Simulation summary

VN (P-6m2), Cl trapped at a vacancy of V, Cl next to 6 N and 3 V by RPBE on rescaled r2SCAN geometries (remark: not checked against measurements; the lowest interstitial has a host atom off its site, which may take a high barrier to reach; in the undisturbed crystal it would dissolve less, bind to vacancies much more strongly and perhaps move faster; the small cell strains the interstitial, raising its energy) => binding energy of interstitial Cl to the vacancy (positive if they attract, without zero-point energy) 3.29 eV, binding energy of interstitial Cl to the vacancy (positive if they attract, with zero-point energy from r2SCAN) 3.33 eV